Computed values

Within rev-vdW-DF2, ZrTaC$_{2}$ [No. 166] (under uniaxial strain of -1.2% in the [0001] direction) is found to have a DOS near E$_{F}$ (about ±0.2 eV) of 0.276 states/eV per atom, an avg. Fermi velocity v$_{F}$ of 7.360 10⁵ m/s, a strain energy per atom of 2.425 meV/atom and a stress along the uniaxial loading direction (positive for tension) of -5.421 GPa.
Within LDA, RuFe$_{3}$C$_{4}$ [No. 146] is found to have a volume of 8.6 Å³/atom.
Within PW91, Hf$_{3}$ZrO$_{8}$ [No. 121] (under uniaxial strain of -2% in the [001] direction) is found to have a m$_{e}$* of 0.78 m0.
Within PBEsol+U, CoO [No. 119] (shear strain of +2.4% between the [110] and [001] directions) is found to have a max. atomic spin moment m$_{s}$ of 2.548 μ_B. As measured, unstrained CoO (rock salt, Fm-3m) has an ordered moment of 3.8 μB (for Co).